DFT results

With RPBE//rev-vdW-DF2, we obtain for the elementary step C<sub>2</sub>H<sub>2</sub>_ad → 2 CH_ad on Ir(111) with a Zn precoverage of 15.5 × 10¹⁴ atoms/cm² (cell cross-section 1.03 nm^2) (remark: not checked against measurements) a reaction energy (each species adsorbed separately) of 1.88 eV. With HSE06 on r2SCAN geometries, we obtain for the inversion boundary (IDB* model) with (10-10) boundary plane in InP in P6<sub>3</sub>mc, no. 186 (image separation of 29 Å) (remark: not checked against measurements) a calculated band gap without the fault of 1.414 eV. With r²SCAN, we obtain for Cu substituting for Si at the Σ5 (310)[001] symmetric tilt grain boundary in diamond-cubic Si (substituting for Si 1.9 Å from the boundary plane, charge 0, one solute atom per 0.94 nm²) (remark: not checked against measurements) a segregation energy from a substitutional site in bulk Si (negative if bound) of -0.65 eV. Calculations on an O atom (bonded to 2 Si at 1.64 Å with an angle of 164°; 2.4 Å into the amorphous SiO2 from the Si/SiO2 interface at the channel's upper face) in a stack of HfO<sub>2</sub>/SiO<sub>2</sub> (IL)/Si(001) with HSE06 (remark: one small model of the interface) yield an intrinsic-atomic-orbital (IAO) charge of O (ground state) of -0.91 e.